| Formula | System | Method | Remark | Switching barrier [meV per 10-atom cell] |
|---|---|---|---|---|
| CuInP₂S₆-type monolayer of CuAlP₂S₆ | uniform P reversal, clamped lattice | DFT-LDA | not checked against measurements | 121.73 |